Computed values

We ran r2SCAN on MgCsPO$_{4}$ in Pnma, no. 62 and found that its shortest P–O distance is 1.53 Å, its shortest Mg–O distance is 1.90 Å and its shortest Cs–O distance is 3.17 Å. When Rh$_{3}$As$_{2}$ in P2$_{1}$/m, no. 11 is calculated with r2SCAN, the shortest Rh–As distance is 2.35 Å. We ran r2SCAN on Pt$_{2}$Ta$_{4}$C in Fd$\bar{3}$m, no. 227 and found that its shortest Ta–C distance is 2.22 Å and its shortest Ta–Pt distance is 2.61 Å. When La$_{3}$O$_{2}$F$_{5}$ in Pnma, no. 62 is calculated with r2SCAN, the shortest La–O distance is 2.35 Å and the shortest La–F distance is 2.38 Å. When Ga$_{3}$Cu$_{8}$Mg in P3m1, no. 156 is calculated with r2SCAN, the d$_{NN}$(Cu–Cu) is 2.37 Å, the shortest Cu–Ga distance is 2.69 Å and the shortest Mg–Cu distance is 2.79 Å. We ran r2SCAN on Ca2OSe in P4/nmm and found that its shortest Ca–O distance is 2.22 Å and its shortest Ca–Se distance is 2.99 Å. When Mg4RhIn3 in P4/mmm is calculated with r2SCAN, the shortest Mg–Rh distance is 2.68 Å and the shortest Mg–In distance is 3.13 Å. When SrMn7N10 in Pc is calculated with r2SCAN, the shortest Mn–N distance is 1.72 Å and the shortest Sr–N distance is 2.63 Å. When GaMgSc$_{2}$C in P4/mmm, no. 123 is calculated with r2SCAN, the shortest Mg–C distance is 2.16 Å, the shortest Sc–C distance is 2.24 Å and the shortest Sc–Ga distance is 3.11 Å. When Ti$_{2}$CuSe$_{4}$ in C2/m, no. 12 is calculated with r2SCAN, the shortest Ti–Se distance is 2.55 Å and the shortest Cu–Se distance is 2.57 Å. When CsCl-type CdEu is calculated with r2SCAN, the shortest Eu–Cd distance is 3.38 Å. We ran r2SCAN on CoLu$_{4}$B$_{13}$ in P4/mnc, no. 128 and found that its d$_{NN}$(B–B) is 1.76 Å, its shortest Co–B distance is 2.12 Å and its shortest Lu–B distance is 2.51 Å. When CsAuBr2 in R-3m is calculated with r2SCAN+rVV10, the shortest Au–Br distance is 2.39 Å and the shortest Cs–Br distance is 3.61 Å. When Na5PuO5 in C2/m is calculated with r2SCAN+U, the shortest Pu–O distance is 2.10 Å and the shortest Na–O distance is 2.24 Å. We ran r2SCAN+U on MnTiO3 in Cmcm and found that its shortest Ti–O distance is 1.71 Å and its shortest Mn–O distance is 1.97 Å. We ran r2SCAN on Al$_{2}$Rh$_{4}$La$_{3}$ in C2/m, no. 12 and found that its shortest Rh–Al distance is 2.51 Å and its shortest La–Rh distance is 2.82 Å. We ran r2SCAN on Na$_{3}$GaH$_{2}$P$_{2}$O$_{9}$ in C2/m, no. 12 and found that its shortest H–O distance is 0.97 Å, its shortest P–O distance is 1.51 Å, its shortest Ga–O distance is 1.93 Å and its shortest Na–O distance is 2.18 Å. When Ba$_{2}$TeBr$_{2}$ in P$\bar{3}$m1, no. 164 is calculated with r2SCAN+rVV10, the shortest Ba–Br distance is 3.24 Å and the shortest Ba–Te distance is 3.57 Å. We ran r2SCAN on Ni$_{3}$Hf$_{2}$P$_{3}$ in Pnma, no. 62 and found that its shortest Ni–P distance is 2.18 Å and its shortest Hf–P distance is 2.58 Å. When Cr$_{5}$O$_{12}$ in Pbcn, no. 60 is calculated with r2SCAN+U, the shortest Cr–O distance is 1.55 Å. We ran r2SCAN+rVV10 on AsTe in C2 and found that its d$_{NN}$(As–As) is 2.48 Å and its shortest As–Te distance is 2.63 Å. When ScMgZr2N in P4/mmm is calculated with r2SCAN, the shortest Sc–N distance is 2.24 Å, the shortest Zr–N distance is 2.26 Å and the shortest Mg–Zr distance is 3.18 Å. We ran r2SCAN+rVV10 on CaLaCuTeS2 in Cmcm and found that its shortest Cu–S distance is 2.31 Å, its shortest Cu–Te distance is 2.63 Å, its shortest La–S distance is 2.87 Å and its shortest Ca–S distance is 2.91 Å. We ran r2SCAN on YSr$_{2}$AsO$_{6}$ in Fm$\bar{3}$m, no. 225 and found that its shortest As–O distance is 1.83 Å, its shortest Y–O distance is 2.19 Å and its shortest Sr–O distance is 2.85 Å.